compound & symmetry & system & functional & ionization potential [eV] \\
\hline
CdHgSSe & R3m & (11$\bar{2}$0) surface plane, film 4.2 angstroms in thickness & revPBE+D3(BJ) & 5.6 \\